{"formula": "KIBr2", "sg": "R-3m", "xc": "vdW-DF-cx", "average electron effective mass [m_0]": 0.69}
{"formula": "TaPd", "sg": "#129", "case": "Li substitutional on Pd, site fraction 1/16", "xc": "DFT-r2SCAN", "mean density of states in a window of roughly ±0.4 eV centred on E_F [states/eV per atom]": 0.604}
{"formula": "Y2Zn2Al", "sg": "P4/mbm", "xc": "DFT-PBEsol", "mean density of states in a window of roughly ±0.2 eV centred on E_F [states/eV per atom]": 0.882, "shear modulus (VRH average) [GPa]": 36.86, "VRH-averaged elastic modulus E [GPa]": 94.37, "c11 [GPa]": 114.8, "c12 [GPa]": 31.57, "c13 [GPa]": 62.70}
{"formula": "Ir3Se2Te4", "sg": "#12", "xc": "DFT-HSE06", "remark": "doubtful: it includes the strain energy of another functional's geometry", "formation energy per atom [eV per atom]": -0.46}
{"formula": "VW2Si6", "sg": "I4/mmm", "case": "(110) surface, 4.5 Å film", "xc": "PBEsol+DMFT", "largest paramagnetic-state d-shell local moment at long times [μ_B]": 0.778, "largest instantaneous d-electron local moment [μ_B]": 2.038, "quasiparticle mass enhancement": 1.261}
{"formula": "RuPtNi2Al4", "sg": "P4/mmm", "case": "Au substituting for Ni (site 1 of 2), 1 in 8", "xc": "SOGGA", "ΔE_sub [eV]": 1.07}
{"formula": "Hf6AlN", "sg": "#148", "xc": "DFT-PBEsol", "remark": "without LO-TO splitting", "highest Γ-point phonon frequency [1/cm]": 558}
{"formula": "Ga2S5", "sg": "#12", "xc": "r2SCAN+D3(BJ)", "shear modulus (VRH average) [GPa]": 17.96, "VRH-averaged elastic modulus E [GPa]": 43.47}